DFT results

1. tetragonal Sc$_{2}$Ca$_{3}$O$_{6}$ [I4/mmm]: HSE06 theoretical smallest direct gap 4.412 eV, hole eff. mass (directional harmonic avg.) 1.183 m0
2. Nb4TeS7 [P3m1], +2.25% shear strain between [11-20] and [0001]: rev-vdW-DF2 D(E) averaged from about 0.4 eV below to about 0.4 eV above E$_{F}$ 0.537 states/eV per atom, total energy per atom referenced to zero strain 0.519 meV/atom, stress in shear 0.365 GPa
3. trigonal W$_{2}$AlCuO$_{8}$ [P$\bar{3}$m1]: AM05 E$_{f}$ -1.98 eV/atom
4. triclinic BiIn$_{7}$O$_{12}$ [P1], on the lattice of BiSb7O12: HSE06+D3(BJ) theoretical energy gap 1.84 eV
5. cubic AlSc$_{3}$O [Pm$\bar{3}$m]: r2SCAN volume 16.8 A^3/atom
6. orthorhombic SnClI [Pnma], +1% uniaxial strain along [010]: HSE06@PBE theoretical energy gap 3.08 eV
7. Eu3SnZnTe5 [R3m], at 2 GPa: PBEsol theoretical energy gap 0.00 eV
8. monoclinic InZr$_{2}$Te$_{4}$ [P2/m]: SG4 (remark: doubtful: it includes the strain energy of another functional's geometry) E$_{f}$ -0.70 eV/atom
9. tetragonal CdMnTi$_{2}$C [I4/mmm], on the lattice of Sc2MnCdC: PBEsol+SOC D(E) averaged from about 0.4 eV below to about 0.4 eV above E$_{F}$ 1.096 states/eV per atom, largest on-site spin moment 2.642 μB, maximum absolute local orbital moment 0.013 μB
10. monoclinic Hf$_{6}$C$_{3}$N [C2]: SOGGA volume 14.3 A^3/atom
11. rhombohedral ZrBi$_{2}$CaO$_{6}$ [R3]: r2SCAN (remark: doubtful) hole eff. mass (directional harmonic avg.) 3.006 m0
12. triclinic C$_{6}$H$_{4}$F$_{4}$I$_{2}$N$_{2}$ [P$\bar{1}$]: HSE06+BSE binding energy of the lowest Q = 0 exciton 2.520 eV, lowest bright exciton energy 3.542 eV
13. tetragonal ordered VMn$_{2}$Ge$_{0.5}$Si$_{0.5}$ [P4/mmm]: LDA (remark: doubtful: it includes the strain energy of another functional's geometry) E$_{f}$ -0.33 eV/atom
14. orthorhombic ordered Hf$_{0.5}$Ti$_{0.5}$Rh$_{3}$In$_{2}$ [Amm2], -2% biaxial strain in the (001) plane: r2SCAN longest Rh–X distance (X = first-shell neighbor) 3.345 Å, relative change in the (001) interplanar spacing 2.239 %
15. trigonal MoLi$_{2}$F$_{6}$ [P312], -1% biaxial strain in the (0001) plane: WC D(E) averaged from about 0.2 eV below to about 0.2 eV above E$_{F}$ 0.860 states/eV per atom, spin polarization near the Fermi level 100 %, largest on-site spin moment 1.555 μB, total energy per atom referenced to zero strain 0.650 meV/atom, mean in-plane stress σ$_{∥}$ (positive = tensile) -0.867 GPa
16. HfSn2S3Se3 [R3]: rev-vdW-DF2 E$_{f}$ -0.73 eV/atom